Calculated properties

clean C54-TiSi₂(001) surface, MoCl5 adsorbed on a full inhibitor layer of bis(dimethylamino)dimethylsilane (bound by SiMe2(NMe2)2 → SiC4H12N* + C2H6N*; 1.3 per nm²), less one molecule per cell,, 1.57 nm² cell, gas at 10 Pa by transition-state theory on r2SCAN+rVV10 (remark: not checked against measurements; the slab has a lower form; with estimated vibrations) → log10(equilibrium coverage) of the molecularly adsorbed species at 400 °C, as a fraction of sites and with reactions neglected 0.0
amorphous SiO₂ with 4.1 OH per 100 Å² of surface, reaction O-H* + Co(iPr-amd)2 → O-Co(iPr-amd)* + HiPr-amd (Co(iPr-amd)2 = bis(N,N'-diisopropylacetamidinato)cobalt) at a full inhibitor layer of (dimethylamino)trimethylsilane (bound by SiMe3(NMe2) + H* → SiC3H9* + C2H7N; 2.8 per nm²), 1.45 nm² cell, gas at 10 Pa by transition-state theory on r2SCAN+rVV10 (remark: not checked against measurements; a higher saddle may lie on the way; from a constrained structure, not a true saddle; one patch of a glass that a learned potential made; the slab has a lower form; the true top may be higher; with estimated vibrations) → Ea(from adsorbed state, 250 °C) in the Arrhenius rate law 2.53 eV, lg(A/s⁻¹) for the forward reaction of the adsorbed reactant, T = 250 °C 9.3, log k (base 10, k in s⁻¹) for the surface reaction from the adsorbed state at 250 °C -15.1, log10 of the reaction probability at 250 °C -28.4
aminated (001) surface of monoclinic HfO₂ with bridging NH₂ and OH densities of 3.8 and 3.8 nm⁻², respectively, MoF6 adsorbed, 1.06 nm² cell by optB88-vdW//r2SCAN+rVV10 (remark: not checked against measurements; includes a surface proton's move; the slab has a lower form) → non-dissociative adsorption energy (negative if bound) -1.16 eV
bare tungsten(110), reaction Hf(NMe2)4 → C8H23HfN4* + H* (by C-H scission; Hf(NMe2)4 = tetrakis(dimethylamido)hafnium) at a full inhibitor layer of imidazole (bound by imidazole → C3H3N2* + ½ H2; 6.1 per nm²), less one molecule per cell,, 1.48 nm² cell by r2SCAN+rVV10 (remark: the inhibitors move aside, over an unknown barrier) → interatomic distance between the reacting carbon and hydrogen atoms at the transition state 1.61 Å, interatomic distance between the reacting hydrogen and tungsten atoms at the transition state 2.07 Å, interatomic distance between the reacting carbon and tungsten atoms at the transition state 2.58 Å
amorphous Si3N4 with 4.3 NH2 and 4.3 NH per nm², bis(cyclopentadienyl)dihydridomolybdenum adsorbed on a full inhibitor layer of acetic acid (bound by AcOH + NH2* → C2H3O2* + NH3; 4.3 per nm²), 1.16 nm² cell by transition-state theory on r2SCAN+rVV10 (remark: not checked against measurements; one patch of a glass that a learned potential made; the slab has a lower form; with estimated vibrations) → Arrhenius Ea for molecular desorption at 250 °C 0.72 eV, log10 of the prefactor of molecular desorption in s⁻¹ at 250 °C 17.0, 150 °C rate constant for desorption as the intact molecule, as log10(k/s⁻¹) 8.4, 250 °C rate constant for desorption as the intact molecule, as log10(k/s⁻¹) 10.1, 350 °C rate constant for desorption as the intact molecule, as log10(k/s⁻¹) 11.2
bare molybdenum(110), reaction MoO2Cl2 → MoOCl2* + O* at a full inhibitor layer of (dimethylamino)dimethyl(octyl)silane (bound by SiMe2(nOct)(NMe2) → SiC12H28N* + ½ H2; 2.6 per nm²), 1.54 nm² cell, gas at 10 Pa by transition-state theory on optB88-vdW//r2SCAN+rVV10 (remark: not checked against measurements; from a constrained structure, not a true saddle; other bonds change too; the top may be a constrained point on the way into the layer; with estimated vibrations) → decadic logarithm of the reverse reaction rate constant, k in s⁻¹, at 400 °C -8.0
native oxide of molybdenum, modeled as amorphous MoO₃ with 4.1 OH per nm², reaction Ru(EtCp)2 → C14H17Ru* + H* (by C-H scission; Ru(EtCp)2 = bis(ethylcyclopentadienyl)ruthenium) at a full inhibitor layer of bis(dimethylamino)dimethylsilane (bound by SiMe2(NMe2)2 + H* → SiC4H12N* + C2H7N; 2.0 per nm²), less one molecule per cell,, 1.46 nm² cell by r2SCAN+rVV10 (remark: not checked against measurements; from a constrained structure, not a true saddle; one patch of a glass that a learned potential made; the adsorbed precursor is ionized, so this holds only at about one per cell) → activation barrier from the adsorbed state 1.15 eV
amorphous Ta2O5 with 4.7 OH per nm², (1,3-cyclohexadiene)(p-cymene)ruthenium adsorbed, 1.27 nm² cell, gas at 10 Pa by transition-state theory on optB88-vdW//r2SCAN+rVV10 (remark: not checked against measurements; one patch of a glass that a learned potential made; the slab has a lower form) → log10(equilibrium coverage) of the molecularly adsorbed species at 250 °C, as a fraction of sites and with reactions neglected -0.6
disordered RuO2 layer on Ru(0001), with 3.8 OH per nm² (a model of ruthenium's native oxide), carrying the product of O-H* + MoOCl4 → O-MoOCl3* + HCl, reaction MoOCl3* + H2 → MoHOCl2* + HCl, 1.57 nm² cell by optB88-vdW//r2SCAN+rVV10 (remark: not checked against measurements; its electronic state is in doubt; one patch of a glass that a learned potential made) → activation barrier from the adsorbed state 1.09 eV, saddle-point energy relative to the isolated reactants 0.99 eV, reaction energy from the separated reactants to the adsorbed products 0.83 eV, reaction energy from the separated reactants to the separated products 1.10 eV, byproduct desorption energy, E_des 0.27 eV
amorphous Al2O3 with 7.2 OH per nm², carrying the product of O-H* + MoCp2H2 → O-MoH2(C5H5)* + CpH, reaction MoH2(C5H5)* + H2 → MoH3* + CpH, 1.11 nm² cell, gas at 10 Pa by transition-state theory on r2SCAN+rVV10 (remark: not checked against measurements; one patch of a glass that a learned potential made; the slab has a lower form) → activation energy from the local Arrhenius slope for gaseous product desorption at 250 °C 2.41 eV, log10 of the frequency factor for desorption of the gaseous product in s⁻¹ at 250 °C 18.7, log10(k_des/s⁻¹) of the gaseous product at 250 °C -4.5
bare cubic TaN(100), distorted, reaction MoCl5 → MoCl4* + Cl* at a full inhibitor layer of pyridine (bound by pyridine → C5H4N* + ½ H2; 5.2 per nm²), 1.54 nm² cell by optB88-vdW//r2SCAN+rVV10 (remark: not checked against measurements; from a constrained structure, not a true saddle; its electronic state is in doubt; the adsorbed precursor is ionized, so this holds only at about one per cell; the ideal slab's distortion is peculiar to this cell; the reference layer relaxed to a lower form) → activation barrier from the adsorbed state 1.16 eV
bare copper(111), reaction Ru(C6H6)(chd) → Ru(chd)* + C6H6* (Ru(C6H6)(chd) = (benzene)(1,3-cyclohexadiene)ruthenium), 0.88 nm² cell by optB88-vdW//r2SCAN+rVV10 (remark: r2SCAN+rVV10 missed its lab check on barriers; from a constrained structure, not a true saddle) → activation barrier from the adsorbed state 1.65 eV, saddle-point energy relative to the isolated reactants 0.84 eV